[PBEsol+D3] trigonal Bi3SeTe2 (P3m1, trigonal): calculated minimum direct band gap = 0.258 eV